rev-vdW-DF2//r2SCAN+rVV10 run on methyl-functionalized amorphous SiO2 (model of SiOCH) with 2.8 Si-CH3/nm² and 1.4 OH/nm², reaction O-H* + Ru(tmm)(CO)3 → O-Ru(CO)3(tmm·H)* (Ru(tmm)(CO)3 = tricarbonyl(trimethylenemethane)ruthenium), 1.45 nm² cell (remark: not checked against measurements; one patch of a glass that a learned potential made; the slab may have a lower form) finished: ΔE_rxn (separated reactants → adsorbed products) = -0.70 eV
optB88-vdW//rev-vdW-DF2 run on the reaction NbF2* + H* → NbF* + HF* on Si-terminated NbSi2(10-12) (remark: this method puts whole depositions too far uphill; the surface itself rearranges) finished: reaction energy at infinite separation of the adsorbed species = 1.24 eV
optB88-vdW//rev-vdW-DF2 run on the reaction SiFN(CH3)2* → N(CH3)2* + SiF* on Co/Si-terminated CoSi(100) (remark: not checked against measurements) finished: reaction energy at infinite separation of the adsorbed species = 0.34 eV
RPBE//rev-vdW-DF2 run on CH3C(CH2)NC(CH2)N(ads) → CH3CCH2(ads) + CH2C(N)N(ads) on mixed-terminated (Ni/Si) NiSi(111) (remark: not checked against measurements) finished: reaction energy at infinite separation of the adsorbed species = -0.83 eV
rev-vdW-DF2 run on C–N bond scission of adsorbed CN to C* and N* on Co(0001) (remark: not checked against measurements) finished: reaction energy at infinite separation of the adsorbed species = 0.22 eV
rev-vdW-DF2//r2SCAN+rVV10 run on amorphous Al2O3 with 7.2 OH per nm², reaction MoCl5 → MoCl4* + Cl* at a full inhibitor layer of hexafluoroacetylacetone (enol) (bound by Hhfac + OH* → C5HO2F6* + H2O; 2.7 per nm²), 1.11 nm² cell (remark: not checked against measurements; a product has no bond to the surface, and might desorb; a surface atom is drawn up, over an unknown barrier; one patch of a glass that a learned potential made; other bonds change too; the slab has a lower form) finished: ΔE_rxn (separated reactants → adsorbed products) = 0.07 eV
HSE06-D3(BJ)//r2SCAN+rVV10 with a ωB97M-V cluster correction run on SiC (4H polytype, (0001) surface, each top Si singly H-terminated), etch step (*C)SiH3 + H(g) → *C• + SiH4(g) (H• breaking the last Si-C back bond, from the Si side; once the site has reacted with 2 H2), 0.98 nm² cell (remark: not checked against measurements; may include the relief of strain in an etched pit; on the hexagonally stacked one of this polytype's two terraces; other bonds change too) finished: reaction energy from separated reactants to separated products = -1.70 eV, energy of reaction from infinitely separated reactants to surface-bound products prior to desorption = -2.02 eV, desorption energy of the gas-phase product = 0.33 eV
HSE06-D3(BJ)//r2SCAN+rVV10 run on (2×1)-reconstructed Si0.5Ge0.5(100) with each dimer atom capped by one H, reaction Si-H* + PH3 → Si-PH2* + H2, 1.22 nm² cell (remark: not checked against measurements; one random arrangement of the alloy) finished: ΔE_rxn (separated reactants → adsorbed products) = -0.42 eV, reaction energy from the separated reactants to the separated products = -0.36 eV, product desorption energy = 0.06 eV
rev-vdW-DF2 run on F-transfer step from adsorbed SiH2F2 to the Mo(321) surface, SiH2F2* → SiH2F* + F* (remark: not checked against measurements) finished: reaction energy at infinite separation of the adsorbed species = -1.13 eV
RPBE//rev-vdW-DF2 run on surface reaction BC(ads) → B(ads) + C(ads) on Ru(10-15) (remark: not checked against measurements) finished: reaction energy at infinite separation of the adsorbed species = -0.16 eV
r2SCAN+rVV10//rev-vdW-DF2 run on surface reaction Mo(NH3)Cl5(ads) → Mo(NH3)Cl4(ads) + Cl(ads) on the Mo/N-terminated (001) plane of β-Mo2N (remark: this method puts whole depositions too far uphill; may include the slab's own magnetism) finished: reaction energy at infinite separation of the adsorbed species = -2.70 eV
RPBE//r2SCAN+rVV10 run on clean Si(001)-2×1, strained by −3.0% in its plane, reaction Pb (adatom) + Si (top layer) → Pb (top layer) + Si (adatom) (an adatom's exchange into the top layer), 2.22 nm² cell (remark: not checked against measurements) finished: energy change of the reaction = 0.48 eV